{"compound": "gas-phase reaction SiFI3 → SiFI + I2", "method": "PBE0-D3(BJ)", "abs(ν_imag) at the TS [cm^-1]": 138, "shortest Si-I distance in the transition state (breaking bond) [Å]": 2.593, "longest Si-I distance in the transition state (breaking bond) [Å]": 3.121, "d_TS(I–I) of the forming bond [Å]": 3.194}
{"compound": "an adlayer of NH3 on N-terminated ε-TaN(10-11)", "system": "1.12 nm² cell", "method": "RPBE//rev-vdW-DF2", "remark": "not checked against measurements; the program warned about an electronic state", "ΔE_ads per adsorbate (mean, 7.1 nm^-2, negative = exothermic) [eV]": -0.29}
{"compound": "the gas-phase dissociative ionization e⁻ + Te(OH)(OMe) → Te(OMe)⁺ + OH + 2 e⁻", "method": "B2GP-PLYP-D3(BJ)//ωB97X-D3(BJ)", "remark": "not checked against measurements", "thermodynamic energy threshold E_thr at 0 K [eV]": 11.05}
{"compound": "SiH3SiH2* dissociation to SiH3* + SiH2* on NbSi2(10-12)-Si", "method": "harmonic transition-state theory on r2SCAN+rVV10//rev-vdW-DF2", "remark": "the same calculation in rev-vdW-DF2 missed its lab check on barriers; the surface itself rearranges; the barrier may be far too high, as the path may not begin at the reactant's lowest pose", "log10 k_fwd (s⁻¹) at 200 °C": 3.2, "log10 k_fwd (s⁻¹) at 300 °C": 5.0, "log10 k_fwd (s⁻¹) at 400 °C": 6.2, "log10 of the reverse reaction rate per site in s⁻¹ at unit coverages and 300 °C": 2.4}
{"compound": "fourth transition state in the aqueous cleavage of the Ge-Sn bond of GeF3-SnH3 (a cluster model of GeSn) by HF2⁻", "system": "3 further explicit waters, etchant at 1 mol/L, associative path; at this point: H transfer", "method": "B3LYP-D4/C-PCM", "length of the Ge–Sn bond to the leaving group [Å]": 4.593, "imaginary-mode frequency ν_i (magnitude) [cm^-1]": 1304}
{"compound": "GaN", "system": "nearest-neighbor H_i–Fe_Ga pair, charge 0, spin 2, about Cs symmetry, nucleus: Ga with 4 N at 1.92 to 1.96 Å, 3.25 Å from the atom with the most spin, mean of 2 alike", "method": "HSE", "⁶⁹Ga quadrupolar coupling constant C_Q [MHz]": -5.43, "EFG asymmetry (V_xx − V_yy)/V_zz": 0.45, "spin density integrated over the atom's Voronoi cell [electrons]": 0.010, "N_s↑ − N_s↓ in the atom's PAW sphere [electrons]": 0.003, "N_p↑ − N_p↓ in the atom's PAW sphere [electrons]": 0.005, "d-orbital spin population in the atom's PAW sphere [electrons]": 0.003}
{"compound": "sellaite (MgF2)", "system": "N_F defect", "method": "DD-RSH-CAM", "remark": "a further charge may be stable", "highest stable charge state [e]": 3, "lowest stable defect charge state [e]": -2}
{"compound": "CO adsorbed on Rh(111) precovered with 9.9 AlCl per nm²", "system": "1.01 nm² cell", "method": "rev-vdW-DF2", "remark": "this method missed its lab check on clean surfaces; the layer rearranges into a higher form than its reference, and a lower one may exist; an adsorbed state may be short-lived", "energy of adsorption (negative = exothermic) [eV]": -0.47, "ΔΔE_ads vs. clean surface (positive = weaker binding) [eV]": 1.63}
{"compound": "CH3N(C)CH2CNC* fragmentation step giving CH3N(C)CH2C* + CN* on an Ni(111) slab", "method": "r2SCAN+rVV10//rev-vdW-DF2", "remark": "the same calculation in rev-vdW-DF2 missed its lab check", "intrinsic activation energy of the surface step, from the adsorbed reactant [eV]": 0.45}
{"compound": "amorphous In-Ga mixed oxide with a molar In-to-Ga ratio of 3:1", "system": "H atom (neighbours Ga at 1.68 Å (which has 4 O), In at 1.74 Å (5 O); nearest O at 2.27 and 2.39 Å) at interstitial H (charge -1; as H on metal; nearest metals Ga at 1.7 Å, In at 1.7 Å, Ga at 2.6 Å, In at 2.9 Å and In at 3.4 Å)", "method": "r²SCAN", "remark": "such values missed their lab check, which had only other elements; a learned potential made the glass; usually not the lowest form at this charge; includes a lasting rearrangement of the glass", "NQCC C_Q for ²H [MHz]": 0.110, "electric-field-gradient (EFG) asymmetry η": 0.05}
{"compound": "amorphous In-Ga-Zn oxide (In:Ga:Zn = 10:1:1)", "system": "O atom (bonded to 4 In at 2.16 to 2.23 Å) (the lower in coupling of 2 such), defect-free, quenched sample 2", "method": "r2SCAN with semicore states", "remark": "such values missed their lab check; a learned potential made the glass; the sign means little, as η is near 1", "NQCC C_Q for ¹⁷O [MHz]": -1.04}
{"compound": "W(110) with 1/4 ML of substitutional Al in the topmost layer", "method": "r2SCAN+rVV10", "remark": "the added element's arrangement is assumed", "vacuum work function [eV]": 4.83}
{"compound": "bare m-ZrO2(-111) with adsorbed Mo(CO)6", "system": "adsorbed without dissociation, 0.75/nm²", "method": "RPA+rSE@PBEsol//r2SCAN+rVV10", "remark": "not checked against measurements", "adsorption energy, defined as E(adsorbate/surface) − E(surface) − E(free adsorbate) [eV]": -1.24}
{"compound": "rutile-type TiO2 with 1 Ba and 2 Ta substituted on the Ti sublattice per 8-formula-unit cell", "system": "lowest-energy configuration found, relaxed at zero stress, space group Cm, ideal rutile axes a ≤ b, single domain, clamped, 0 K", "method": "r2SCAN+rVV10 with PBEsol's Born charges and ε∞", "remark": "this method missed its lab check; the rutile cell is probably only metastable; the rutile cell is partly reconstructed; undoped rutile TiO2 comes out much too soft", "min. principal dielectric constant (static)": 10.2, "second-largest eigenvalue of the total (electronic + ionic) dielectric tensor": 29.7, "max. principal static k-value": 34.2}
{"compound": "Cu adatom on freestanding h-BN monolayer with one missing hexagonal ring (six atoms)", "method": "HSE06+rVV10 on r2SCAN+rVV10 geometries", "remark": "the same calculation in r2SCAN+rVV10 missed its lab check", "E_bind at the most favourable binding site, free-atom reference, positive when bound [eV]": 3.72, "ΔE at the most stable site, relative to an adatom on the defect-free sheet [eV]": -3.46}
{"compound": "4H-SiC", "space_group": "P63mc", "system": "Mg on Si's site next to interstitial H, 4H polytype, charge +1, spin 1, on the quasi-cubic site of Si, about Cs symmetry, nucleus: Si with 4 C at 1.87 to 1.89 Å, 1.87 Å from the atom with the most spin, mean of 2 alike", "method": "r2SCAN on HSE06 geometries", "remark": "the isotropic part lacks core polarization", "isotropic hyperfine constant a(²⁹Si) [MHz]": 10.6, "anisotropic part b of the silicon-29 hyperfine interaction (where A∥ = a + 2b) [MHz]": -0.69}